According to DFT-PBEsol, Cu$_2$NiZn in P4/mmm (+2% biaxial strain in the (001) plane) has an electronic density of states near the Fermi level (within about 0.2 eV) of 0.286 states/eV per atom, an average Fermi velocity of 6.473 10⁵ m/s, a strain-induced change in total energy of 4.978 meV atom⁻¹ and a mean in-plane stress σ$_∥$ (positive = tensile) of 3.358 GPa.

At the PBEsol+SOC level, InMg in P$\bar{6}$m2 shows an electronic density of states near the Fermi level (within about 0.2 eV) of 0.444 states/eV per atom.